- TaC (Fm-3m), vacancy-assisted nickel migration, at a C lattice site with a paired C vacancy, rich limits bounded by the pure elements or by spontaneously forming vacancies, no competing compounds included: PBEsol on r²SCAN geometries (remark: the same calculation in r2SCAN missed its lab check; diffusion in real samples may be far faster) Ta-rich activation energy for diffusion via equilibrium vacancies 2.70 eV, C-rich activation energy for diffusion via equilibrium vacancies 3.13 eV
- TiAlN2 (I41/amd), vacancy-assisted nickel migration, ordered compound, not a random alloy, X_N–V_N pair (X = migrating atom): PBEsol on r²SCAN geometries (remark: the same calculation in r2SCAN missed its lab check; diffusion in real samples may be far faster) activation energy of diffusion with equilibrium vacancies, referenced to N2 6.39 eV
- NiAl (Pm-3m), Zr migration by the vacancy mechanism, on Al's site, paired with a vacancy of Al, rich limits set by the pure elements or spontaneous vacancies, ignoring other compounds: PBEsol on r²SCAN geometries (remark: the same calculation in r2SCAN missed its lab check; an upper bound; diffusion in real samples may be far faster) Ni-rich activation energy for diffusion via equilibrium vacancies 2.55 eV, Al-rich activation energy for diffusion via equilibrium vacancies 3.66 eV
- CuAl2 (I4/mcm), vacancy-assisted titanium migration, at an Al lattice site with a paired Al vacancy, rich limits bounded by the pure elements or by spontaneously forming vacancies, no competing compounds included: r2SCAN (remark: this method missed its lab check; diffusion in real samples may be far faster) Cu-rich activation energy for diffusion via equilibrium vacancies 1.74 eV, Al-rich activation energy for diffusion via equilibrium vacancies 1.98 eV